compound & symmetry & case & theory & remark & result & lab value \\
\hline
triclinic NbS3 & - & (001) in-plane biaxial strain of -0.8% & SCAN+rVV10 & - & calculated smallest direct gap 0.866 eV & unstrained NbS3 (type II, P21/m): band gap = 0.38 eV (Peierls gap 2Δ of the charge-density-wave state) \\
Hg4Ag3 & I4/mmm & - & r2SCAN meta-GGA & - & density of states within about 0.2 eV of the Fermi level 0.319 states/eV per atom & - \\
Ba3Nb2HfO9 & #164 & - & r2SCAN meta-GGA & - & formation energy -3.34 eV per atom & - \\
TiVO4 & #119 & (001) in-plane biaxial strain of +1.5% & PET-OMat-S (machine-learned potential) & - & energy relative to the unstrained cell 4.274 meV/atom; mean in-plane stress, positive in tension 3.727 GPa & - \\
HfTiAsP & #186 & - & HSE06 hybrid DFT & - & density of states within about 0.2 eV of the Fermi level 0.209 states/eV per atom; shear modulus (Hill average) 90.41 GPa; Young's modulus (Hill average) 224.3 GPa; elastic constant C11 224.8 GPa; elastic constant C12 92.76 GPa; elastic constant C13 102.0 GPa & - \\
Au2RuBr6 & #148 & - & rev-vdW-DF2 & - & volume 25.5 Å³ per atom & - \\
Hf2Mn & I4/mmm & - & PET-OMat-S (machine-learned potential) & without LO-TO splitting & highest zone-center phonon 188 cm⁻¹ & - \\
Pd2Si & #189 & - & GGA-PBEsol & - & density of states within about 0.2 eV of the Fermi level 0.201 states/eV per atom & - \\
La2Au3AlSn4 & P-4m2 & - & PET-OMAD-S (machine-learned potential) & - & formation energy -0.57 eV per atom & - \\
Mo4Ag3 & #69 & - & MACE-MPA-0 (machine-learned potential) & - & shear modulus (Hill average) 46.75 GPa; Young's modulus (Hill average) 128.7 GPa; Poisson's ratio (Hill average) 0.377; longitudinal speed of sound in a polycrystal 4.824 km/s; transverse speed of sound in a polycrystal 2.146 km/s; elastic Debye temperature 283.0 K & - \\
LaY2Co4Ga2 & #12 & +1.5% uniaxial deformation along [001] & PBEsol+DMFT & - & largest lasting moment of a d shell in the paramagnet 0.436 μB; largest instantaneous moment of a d shell 1.503 μB; mass enhancement of the quasiparticles 1.555 & - \\
Pb4H6Cl10Si4 & P-1 & at 1.5 GPa & HSE06+D3 & - & volume 23.0 Å³ per atom & - \\
Ti5In2 & #12 & -3% uniaxial deformation along [001] & vdW-DF-C09 & - & density of states within about 0.2 eV of the Fermi level 1.073 states/eV per atom & - \\
ZnN6 & C2 & +1.6% biaxial strain in the (010) plane & HSE06 hybrid DFT & - & longest distance from N to its first shell of neighbours 1.222 Å; strain normal to the (010) plane -1.273 % & - \\
VNO2F6 & #65 & pressurized to 1 GPa & DFT-LDA & - & calculated smallest direct gap 3.310 eV & - \\
MnFe7 & #225 & - & r²SCAN+rVV10 & - & volume 12.3 Å³ per atom & - \\
C18H4Cl4N4S4 & #2 & pressurized to 2 GPa & HSE06+D3 & doubtful & electron effective mass 0.95 electron masses & - \\
BaPdSb & P63/mmc & - & r²SCAN+SOC & - & volume 30.2 Å³ per atom & - \\
C3H9ClSn & #11 & - & r²SCAN+D3(BJ) & - & lattice constant a 6.061 Å; lattice constant b 7.791 Å; lattice constant c 6.858 Å; density 2.043 g/cm³; mean distance to the nearest neighbour 1.259 Å; β of the conventional cell 90.18 ° & - \\
W2TiSe6 & P-6m2 & - & r2SCAN meta-GGA & doubtful: it includes the strain energy of another functional's geometry & formation energy -0.77 eV per atom & - \\
hcp Ar & P63/mmc & at 2 GPa & HSE06+D3 & - & electron effective mass 0.51 electron masses & Ar (solid, Fm-3m) at ambient pressure: electron mass = 0.45 m_e (from Wannier series of methyl iodide impurity, impurity absorption spectra) \\
Nb2WS4Te2 & #156 & - & PET-OMat-S (machine-learned potential) & doubtful: it includes the strain energy of another functional's geometry & formation energy -0.69 eV per atom & - \\
AgHF2 & #194 & (0001) in-plane biaxial strain of +2.4% & GGA-PBEsol & doubtful & hole mass (harmonic mean over directions) 4.465 m_e & - \\
Ti2MoNi & #123 & - & MACE-MPA-0 (machine-learned potential) & - & shear modulus (Hill average) 42.63 GPa; Young's modulus (Hill average) 115.9 GPa; elastic constant C11 223.0 GPa; elastic constant C12 115.5 GPa; elastic constant C13 91.12 GPa; elastic constant C33 202.0 GPa & - \\